First-principles data

clean Ta(110), ordered monolayer of the phosphonic acid C8H19O3P (R-PO(OH)2 → RPO3H* + ½ H2, R = octyl) | BEEF-vdW on rev-vdW-DF2 geometries (remark: not checked against measurements; a small difference, which magnifies errors) | reaction energy per added molecule (on going from 3.72 to 4.35 per nm², negative if favourable): -3.8 eV | reaction energy per added molecule (on going from 4.35 to 5.21 per nm², negative if favourable): -1.0 eV